DFT results

Crystal	Symmetry	Case	Functional	Cleavage energy [J/m2]
ScInSnF6	P3	sheet, 2 layers	vdW-DF-C09	0.89
TaSe2	P-6m2	sheet, 3 layers	rVV10	0.48